scalar-relativistic r²SCAN run on an isolated pair of neutral Ni and Os atoms, lowest electronic state found, spin-unrestricted finished: number of excess majority-spin electrons at a distance of 0.35 Å = 0.00, number of excess majority-spin electrons at a distance of 0.4 Å = 0.00, number of excess majority-spin electrons at a distance of 0.45 Å = 0.00, number of excess majority-spin electrons at a distance of 0.5 Å = 2, number of excess majority-spin electrons at a distance of 0.7 Å = 2, number of excess majority-spin electrons at a distance of 0.8 Å = 2
scalar-relativistic r²SCAN run on neutral Xe atom interacting with a neutral Cs atom in vacuum, lowest-energy spin-unrestricted solution found finished: number of excess majority-spin electrons at a distance of 0.35 Å = 3, number of excess majority-spin electrons at a distance of 0.4 Å = 1, number of excess majority-spin electrons at a distance of 0.45 Å = 1, number of excess majority-spin electrons at a distance of 0.5 Å = 1, number of excess majority-spin electrons at a distance of 0.6 Å = 3, number of excess majority-spin electrons at a distance of 0.7 Å = 1
scalar-relativistic ωB97M-V run on neutral Al atom interacting with a neutral Cu atom in vacuum, lowest-energy spin-unrestricted solution found (remark: unlike r2SCAN's) finished: number of excess majority-spin electrons at a distance of 1.4 Å = 0.00
scalar-relativistic ωB97M-V run on neutral Ag atom interacting with a neutral Ta atom in vacuum, lowest-energy spin-unrestricted solution found (remark: unlike r2SCAN's) finished: number of excess majority-spin electrons at a distance of 0.7 Å = 4
scalar-relativistic MP2 run on neutral Mg atom interacting with a neutral Ba atom in vacuum, lowest-energy spin-unrestricted solution found (remark: unlike r2SCAN's) finished: number of excess majority-spin electrons at a distance of 0.8 Å = 2, number of excess majority-spin electrons at a distance of 1 Å = 2, number of excess majority-spin electrons at a distance of 3 Å = 0.00
scalar-relativistic CCSD(T) run on neutral Br atom interacting with a neutral Ta atom in vacuum, lowest-energy spin-unrestricted solution found (remark: unlike r2SCAN's) finished: number of excess majority-spin electrons at a distance of 1.3 Å = 2, number of excess majority-spin electrons at a distance of 1.4 Å = 2, number of excess majority-spin electrons at a distance of 1.5 Å = 2, number of excess majority-spin electrons at a distance of 1.6 Å = 2
scalar-relativistic ωB97M-V run on neutral Sc atom interacting with a neutral Nb atom in vacuum, lowest-energy spin-unrestricted solution found (remark: unlike r2SCAN's) finished: number of excess majority-spin electrons at a distance of 1.2 Å = 2, number of excess majority-spin electrons at a distance of 1.3 Å = 2, number of excess majority-spin electrons at a distance of 1.4 Å = 2, number of excess majority-spin electrons at a distance of 1.5 Å = 2, number of excess majority-spin electrons at a distance of 1.6 Å = 2, number of excess majority-spin electrons at a distance of 1.8 Å = 2
scalar-relativistic LDA run on an isolated pair of neutral Zr and Sn atoms, lowest electronic state found, spin-unrestricted (remark: unlike r2SCAN's) finished: number of excess majority-spin electrons at a distance of 0.35 Å = 2, number of excess majority-spin electrons at a distance of 0.45 Å = 2, number of excess majority-spin electrons at a distance of 2.2 Å = 0.00, number of excess majority-spin electrons at a distance of 2.4 Å = 0.00
scalar-relativistic r²SCAN run on an isolated pair of neutral O and Sr atoms, lowest electronic state found, spin-unrestricted finished: number of excess majority-spin electrons at a distance of 1 Å = 0.00, number of excess majority-spin electrons at a distance of 1.1 Å = 0.00, number of excess majority-spin electrons at a distance of 1.2 Å = 0.00, number of excess majority-spin electrons at a distance of 1.3 Å = 0.00, number of excess majority-spin electrons at a distance of 1.4 Å = 0.00, number of excess majority-spin electrons at a distance of 1.5 Å = 0.00
scalar-relativistic r²SCAN run on an isolated pair of neutral O and Ne atoms, lowest electronic state found, spin-unrestricted finished: number of excess majority-spin electrons at a distance of 1.3 Å = 0.00, number of excess majority-spin electrons at a distance of 1.4 Å = 0.00, number of excess majority-spin electrons at a distance of 1.5 Å = 2, number of excess majority-spin electrons at a distance of 1.6 Å = 2, number of excess majority-spin electrons at a distance of 1.8 Å = 2, number of excess majority-spin electrons at a distance of 2 Å = 2
scalar-relativistic LDA run on neutral Rb atom interacting with a neutral Sn atom in vacuum, lowest-energy spin-unrestricted solution found (remark: unlike r2SCAN's) finished: number of excess majority-spin electrons at a distance of 0.7 Å = 1
scalar-relativistic r²SCAN run on neutral F atom interacting with a neutral Xe atom in vacuum, lowest-energy spin-unrestricted solution found finished: number of excess majority-spin electrons at a distance of 1.1 Å = 1, number of excess majority-spin electrons at a distance of 1.2 Å = 1, number of excess majority-spin electrons at a distance of 1.3 Å = 1, number of excess majority-spin electrons at a distance of 1.4 Å = 1, number of excess majority-spin electrons at a distance of 1.5 Å = 1, number of excess majority-spin electrons at a distance of 1.6 Å = 1
scalar-relativistic r²SCAN run on neutral Si atom interacting with a neutral Re atom in vacuum, lowest-energy spin-unrestricted solution found finished: number of excess majority-spin electrons at a distance of 1.2 Å = 1, number of excess majority-spin electrons at a distance of 1.3 Å = 3, number of excess majority-spin electrons at a distance of 1.4 Å = 3, number of excess majority-spin electrons at a distance of 1.5 Å = 3, number of excess majority-spin electrons at a distance of 1.6 Å = 3, number of excess majority-spin electrons at a distance of 1.8 Å = 3
scalar-relativistic MP2 run on an isolated pair of neutral V and Rh atoms, lowest electronic state found, spin-unrestricted (remark: less sure, as one determinant describes the pair poorly; unlike r2SCAN's) finished: number of excess majority-spin electrons at a distance of 1.6 Å = 0.00, number of excess majority-spin electrons at a distance of 1.8 Å = 0.00
scalar-relativistic r²SCAN run on neutral C atom interacting with a neutral Ar atom in vacuum, lowest-energy spin-unrestricted solution found finished: number of excess majority-spin electrons at a distance of 0.1 Å = 4, number of excess majority-spin electrons at a distance of 0.125 Å = 2, number of excess majority-spin electrons at a distance of 0.15 Å = 2, number of excess majority-spin electrons at a distance of 0.2 Å = 0.00, number of excess majority-spin electrons at a distance of 0.25 Å = 0.00, number of excess majority-spin electrons at a distance of 0.3 Å = 0.00
scalar-relativistic PBE0 run on an isolated pair of neutral Br and La atoms, lowest electronic state found, spin-unrestricted (remark: unlike r2SCAN's) finished: number of excess majority-spin electrons at a distance of 0.45 Å = 0.00, number of excess majority-spin electrons at a distance of 1.3 Å = 2, number of excess majority-spin electrons at a distance of 1.8 Å = 0.00, number of excess majority-spin electrons at a distance of 2 Å = 0.00, number of excess majority-spin electrons at a distance of 2.2 Å = 0.00
scalar-relativistic r²SCAN run on neutral Y atom interacting with a neutral Ba atom in vacuum, lowest-energy spin-unrestricted solution found finished: number of excess majority-spin electrons at a distance of 1.4 Å = 5, number of excess majority-spin electrons at a distance of 1.5 Å = 5, number of excess majority-spin electrons at a distance of 1.6 Å = 3, number of excess majority-spin electrons at a distance of 1.8 Å = 3, number of excess majority-spin electrons at a distance of 2 Å = 3, number of excess majority-spin electrons at a distance of 2.2 Å = 3
scalar-relativistic MP2 run on neutral He atom interacting with a neutral Cd atom in vacuum, lowest-energy spin-unrestricted solution found (remark: unlike r2SCAN's) finished: number of excess majority-spin electrons at a distance of 0.3 Å = 0.00
scalar-relativistic MP2 run on neutral Ag atom interacting with a neutral La atom in vacuum, lowest-energy spin-unrestricted solution found (remark: unlike r2SCAN's) finished: number of excess majority-spin electrons at a distance of 0.6 Å = 4, number of excess majority-spin electrons at a distance of 2.2 Å = 0.00, number of excess majority-spin electrons at a distance of 2.4 Å = 0.00
scalar-relativistic r²SCAN run on neutral He atom interacting with a neutral Tl atom in vacuum, lowest-energy spin-unrestricted solution found finished: number of excess majority-spin electrons at a distance of 0.35 Å = 3, number of excess majority-spin electrons at a distance of 0.4 Å = 3, number of excess majority-spin electrons at a distance of 0.45 Å = 3, number of excess majority-spin electrons at a distance of 0.5 Å = 3, number of excess majority-spin electrons at a distance of 0.6 Å = 3, number of excess majority-spin electrons at a distance of 0.7 Å = 1
scalar-relativistic ωB97M-V run on neutral Sb atom interacting with a neutral W atom in vacuum, lowest-energy spin-unrestricted solution found (remark: unlike r2SCAN's) finished: number of excess majority-spin electrons at a distance of 0.4 Å = 3
scalar-relativistic CCSD(T) run on neutral Co atom interacting with a neutral Hf atom in vacuum, lowest-energy spin-unrestricted solution found (remark: unlike r2SCAN's) finished: number of excess majority-spin electrons at a distance of 0.4 Å = 3
scalar-relativistic r²SCAN run on neutral Nb atom interacting with a neutral Cd atom in vacuum, lowest-energy spin-unrestricted solution found finished: number of excess majority-spin electrons at a distance of 0.3 Å = 5, number of excess majority-spin electrons at a distance of 0.35 Å = 5, number of excess majority-spin electrons at a distance of 0.4 Å = 1, number of excess majority-spin electrons at a distance of 0.45 Å = 3, number of excess majority-spin electrons at a distance of 0.5 Å = 5, number of excess majority-spin electrons at a distance of 0.6 Å = 3
scalar-relativistic r²SCAN run on an isolated pair of neutral Se and La atoms, lowest electronic state found, spin-unrestricted finished: number of excess majority-spin electrons at a distance of 0.7 Å = 3, number of excess majority-spin electrons at a distance of 0.8 Å = 1, number of excess majority-spin electrons at a distance of 0.9 Å = 1, number of excess majority-spin electrons at a distance of 1 Å = 1, number of excess majority-spin electrons at a distance of 1.1 Å = 3, number of excess majority-spin electrons at a distance of 1.2 Å = 3